Formula	Symmetry	Theory	net magnetic moment μ [μB/atom]	experiment
Cr5O24Sc4W	Cmm2	r²SCAN	0.00	-
FeMnO24P6RhSb2	R3	r2SCAN+U	0.00	-
C41Si39	P-4	r²SCAN	0.00	-
AgAlMg2S4	I-4	r²SCAN	0.00	-
Co2FeSi	Cmcm	r²SCAN	1.48	Co2FeSi (L2_1 Heusler, Fm-3m): saturation moment per atom 1.5 μB
In3K3Rh9Sn8	R-3m	r2SCAN+rVV10	0.00	-
Mg2SeS	Pmc21	r²SCAN	0.00	-
La3O24PbW6	P1	HSE06	0.00	-